Computed values

Compound & Case & Functional & Remark & Bader atomic charge of Ru at the migration starting point [e] & Total magnetization at the starting point of the migration path [μ_B] & d$_{NN}$(Ru) in the initial state of migration [Å] & Lattice strain energy of the amorphous network before the migration jump [eV] \\
\hline
ruthenium interstitial in amorphous ZrSiO$_4$ & +1 charge state, average over supercells & DFT-r2SCAN & a learned potential made the glass & 0.76 & 1 & 2.04 & 1.75 \\